crystal	system	theory	remark	result
Cl-Si(100) surface (2×1, 1 Cl on each dimer atom)	etch step Cl2(g) → Cl (on a further Si) + Cl (on a further Si and its neighbour Si), with the surface's Si-Si parted (the first reaction of Cl2 near the C-Si dimer bond of (*Si)2(*SiCl)CCl; C in place of the reacting Si atom), 1.18 nm² cell	r2SCAN+rVV10	-	change in the cell's outward dipole (at the transition state, from the surface before the step) -0.06 e Å; Hirshfeld charge of the reacting Si atom (at the transition state) 0.18 e; change in the cell's outward dipole (with the products adsorbed, from the surface before the step) 0.03 e Å
Si0.5Ge0.5(100) surface with OH on the Si atom and H on the Ge atom of every dimer, on alternating sides of the dimer row	etch step (*GeH)(*Si)2Si(OH) + HF(g) + HF(g) → (*Si)2SiF(OH) + *GeH2 + HF(g) (HF breaking the Si-Ge dimer bond, with a second HF as the proton's relay), at the Si that starts bonded to O at 1.66, Si at 2.35, Si at 2.36 and Ge at 2.47 Å, whose 2.47 Å bond breaks, 1.22 nm² cell	r2SCAN+rVV10	one random arrangement of the alloy	change in the cell's outward dipole (after the step, with any gaseous product gone, from the surface before the step) -0.04 e Å
(101) surface of α-cristobalite SiO2 with a single-silanol density of 4.9 nm⁻²	etch step H(g) → H (on the site's own Si), with the surface's Si-C parted (the first reaction of H• near the Si-O back bond of (*CH2)2(*O)SiF; CH2 in place of two of the site's O neighbours), 1.63 nm² cell	r2SCAN+rVV10	-	change in the cell's outward dipole (with the products adsorbed, from the surface before the step) -0.02 e Å
β-Si3N4(0001) (NH2: 6.0/nm², NH: 6.0/nm²)	reaction N-H* + AlMe2Cl → N-AlMe2* + HCl (first ligand exchange), 1.50 nm² cell	r2SCAN+rVV10	-	change in the cell's outward dipole (after the step, with any gaseous product gone, from the surface before the step) -0.50 e Å